DFT results

crystal & symmetry & system & theory & remark & result \\
\hline
NiAu2Zn2(001) surface & C2/m, No. 12 & thickness t = 5.3 Å & vdW-DF2 & - & work function 4.82 eV \\
Ni4ZnAl3(110) surface & P4/mmm, No. 123 & thickness t = 8.1 Å & SG4 & doubtful: it includes the strain energy of another functional's geometry & surface energy 1.89 J/m² \\
Ru2AlSi & P4/mmm, No. 123 & Cu-on-Ru substitution, 1/16 substitution & r2SCAN meta-GGA & - & lattice constant a 2.934 Å; lattice constant c 5.907 Å; mean distance from the doped site to its 14 nearest neighbours 2.727 Å; change in volume per atom -0.016 % \\
Mo2Ni(101) surface & I4/mcm, No. 140 & thickness t = 3.7 Å & DFT (PBEsol) & - & work function 4.56 eV \\